{"formula": "short-circuited TiC(111)/Pca2_1-HfO2(001)/TiC(111) heterostructure with each electrode terminated by its Ti plane", "case": "8-cation-layer film, NaCl-type TiC coherently strained to it, single domain, atomically abrupt interfaces, cubic fluorite as the polarization reference", "xc": "HSE06 band edges on the r2SCAN+rVV10 line-up", "remark": "this method missed its lab check; the film became distorted at an interface", "electron barrier (interface that the polarization points away from) [eV]": 1.50, "electron barrier (interface that the polarization points toward) [eV]": 0.97, "hole barrier (interface that the polarization points away from) [eV]": 4.60, "hole barrier (interface that the polarization points toward) [eV]": 5.13}
{"formula": "a shorted capacitor of polar (Pca21) Hf0.5Zr0.5O2 (111) between Ru(0001) electrodes", "case": "6 cation planes thick, ordered alloy, hcp Ru strained to fit the film, single domain, polarization counted from cubic fluorite, with Ga in place of all the outermost cations and 1/2 O removed for each outermost cation at its top interface, polarized toward the top interface", "xc": "r2SCAN+rVV10", "remark": "the same calculation in HSE06 missed its lab check; an interface reacted", "electron barrier (interface that the polarization points away from) [eV]": 1.85, "electron barrier (interface that the polarization points toward) [eV]": 2.70, "hole barrier (interface that the polarization points away from) [eV]": 2.73, "hole barrier (interface that the polarization points toward) [eV]": 1.88}
{"formula": "Zr/o-ZrO2/Zr stack in short circuit ((001)-oriented Pca2_1 film, (0001)-oriented metal)", "case": "8 cation layers thick, hcp Zr strained to match the film, abrupt interfaces, single domain, polarization relative to cubic fluorite", "xc": "r2SCAN+rVV10", "remark": "the same calculation in HSE06 missed its lab check; the electrode is strained by up to 6.2%; an electrode reconstructed", "electron barrier (interface that the polarization points away from) [eV]": 0.71, "electron barrier (interface that the polarization points toward) [eV]": 0.55}
{"formula": "a shorted capacitor of wurtzite Al0.67Sc0.33N (0001) between Ti-ended TiN(111) electrodes", "case": "8 cation planes thick, ordered alloy with zigzag chains of the rarer cation, rock-salt TiN strained to fit the film, abrupt single-domain model, with Nb in place of the metal of the electrode's first plane at its top interface, polarized toward the top interface", "xc": "PBEsol with a finer k-mesh on r2SCAN+rVV10 geometries", "remark": "the same calculation in HSE06 missed its lab check; the electrode is strained by up to 5.6%", "electron barrier (interface that the polarization points away from) [eV]": 0.50, "electron barrier (interface that the polarization points toward) [eV]": 1.40, "hole barrier (interface that the polarization points away from) [eV]": 2.39, "hole barrier (interface that the polarization points toward) [eV]": 1.49}
{"formula": "shorted capacitor of wurtzite Al0.67Sc0.33N (0001) on Mo(110) and under Ru(0001)", "case": "8 cation planes thick, ordered alloy with zigzag chains of the rarer cation, bcc Mo and hcp Ru strained to fit the film, abrupt single-domain model, polarized away from the top interface", "xc": "HSE06 band edges on the r2SCAN+rVV10 line-up", "remark": "this method missed its lab check", "electron barrier (interface that the polarization points away from) [eV]": 1.91, "electron barrier (interface that the polarization points toward) [eV]": 1.70, "hole barrier (interface that the polarization points away from) [eV]": 2.26, "hole barrier (interface that the polarization points toward) [eV]": 2.47}
{"formula": "metal–ferroelectric–metal stack (Pca2_1 Hf0.5Zr0.5O2 (001) film, NbN (001) electrodes, short-circuited)", "case": "8 cation layers, ordered alloy, rock-salt NbN strained to match the film, abrupt interfaces, single domain, polarization referenced to cubic fluorite", "xc": "PBEsol with a finer k-mesh on r2SCAN+rVV10 geometries", "remark": "the same calculation in HSE06 missed its lab check; the electrode is strained by up to 6.6%; the film became distorted at an interface", "electron barrier (interface that the polarization points away from) [eV]": 2.05, "electron barrier (interface that the polarization points toward) [eV]": 0.94, "hole barrier (interface that the polarization points away from) [eV]": 1.99}
{"formula": "W/o-Hf0.5Zr0.5O2/W stack in short circuit ((001)-oriented Pca2_1 film, (110)-oriented metal)", "case": "thickness 8 cation planes, ordered alloy, bcc W electrodes strained onto the film, abrupt single-domain, P with respect to cubic fluorite, top interface with its first electrode layer replaced by Ru, P directed away from the top", "xc": "HSE06 band edges on the r2SCAN+rVV10 line-up", "remark": "this method missed its lab check", "electron barrier (interface that the polarization points away from) [eV]": 2.38, "electron barrier (interface that the polarization points toward) [eV]": 2.47, "hole barrier (interface that the polarization points away from) [eV]": 3.38, "hole barrier (interface that the polarization points toward) [eV]": 3.30}
{"formula": "Mo/o-Hf0.5Zr0.5O2/Mo stack in short circuit ((001)-oriented Pca2_1 film, (110)-oriented metal)", "case": "8 cation planes thick, ordered alloy, bcc Mo strained to fit the film, abrupt single-domain model, polarization counted from cubic fluorite, with Mg in place of all the outermost cations and 1 O removed for each outermost cation at its top interface, polarized toward the top interface", "xc": "LDA on r2SCAN+rVV10 geometries", "remark": "the same calculation in HSE06 missed its lab check; the film became distorted at an interface", "electron barrier (interface that the polarization points away from) [eV]": 1.39, "electron barrier (interface that the polarization points toward) [eV]": 1.97, "hole barrier (interface that the polarization points away from) [eV]": 2.60, "hole barrier (interface that the polarization points toward) [eV]": 2.02}
{"formula": "a shorted capacitor of polar (Pca21) HfO2 (001) between W(110) electrodes", "case": "8 cation planes thick, bcc W strained to fit the film, abrupt single-domain model, polarization counted from cubic fluorite, with 1/2 N added for each outermost cation at its top interface, polarized toward the top interface", "xc": "RPBE on r2SCAN+rVV10 geometries", "remark": "the same calculation in HSE06 missed its lab check", "electron barrier (interface that the polarization points away from) [eV]": 1.65, "electron barrier (interface that the polarization points toward) [eV]": 1.84, "hole barrier (interface that the polarization points away from) [eV]": 2.92, "hole barrier (interface that the polarization points toward) [eV]": 2.73}
{"formula": "shorted capacitor of tetragonal (P4mm) PbTiO3 (001) on SrO-ended SrRuO3(001) and under Ir(001)", "case": "17 cation planes ending in TiO2, cubic perovskite SrRuO3 and fcc Ir electrodes coherently matched to the film, abrupt single-domain model, P pointing from the top interface toward the bottom", "xc": "LDA on r2SCAN+rVV10 geometries", "remark": "the same calculation in HSE06 missed its lab check; carriers spilled into the film in r2SCAN+rVV10, so barriers and fields reflect a pinned band edge, not the interface", "electron barrier (interface that the polarization points away from) [eV]": 0.36, "electron barrier (interface that the polarization points toward) [eV]": -0.33, "hole barrier (interface that the polarization points away from) [eV]": 1.24, "hole barrier (interface that the polarization points toward) [eV]": 1.93}
{"formula": "a shorted capacitor of wurtzite GaN (0001) between NiO2-ended LaNiO3(001) electrodes", "case": "8 cation planes thick, cubic perovskite LaNiO3 strained to fit the film, single domain", "xc": "LDA on r2SCAN+rVV10 geometries", "remark": "the same calculation in HSE06 missed its lab check; an electrode reconstructed; an interface reacted; sensitive to spin; in GaN, electron barriers came out too high and hole barriers too low", "electron barrier (interface that the polarization points away from) [eV]": 1.00, "electron barrier (interface that the polarization points toward) [eV]": 0.95, "hole barrier (interface that the polarization points away from) [eV]": 0.98, "hole barrier (interface that the polarization points toward) [eV]": 1.03}
{"formula": "FE Hf0.5Zr0.5O2(111) (Pca2_1) between (111)-oriented rhodium plates with no voltage across them", "case": "6 cation planes thick, ordered alloy, fcc Rh strained to fit the film, abrupt single-domain model, polarization counted from cubic fluorite, with 1/2 O added for each outermost cation at its top interface, polarized away from the top interface", "xc": "TASK on r2SCAN+rVV10 geometries", "remark": "the same calculation in HSE06 missed its lab check", "electron barrier (interface that the polarization points away from) [eV]": 3.13, "electron barrier (interface that the polarization points toward) [eV]": 2.62, "hole barrier (interface that the polarization points away from) [eV]": 2.17, "hole barrier (interface that the polarization points toward) [eV]": 2.68}